Computed values

monoclinic zirconium(IV) oxide (space group P21/c, no. 14), carbon on the oxygen site complexed with silicon on the zirconium site, charge +1, spin 1/2, on the O site with 4 Zr at a mean 2.21 Å, about C1 symmetry, nucleus: Zr with 7 O at 2.02 to 2.41 Å, 3.39 Å from the atom with the most spin by r2SCAN on HSE06 geometries (remark: this charge is never the stable one; the isotropic part is numerically unsure by about 3 MHz; the isotropic part lacks core polarization; in a test radical the isotropic part was over 25% off the all-electron value) => ⁹¹Zr isotropic hyperfine coupling constant -6.28 MHz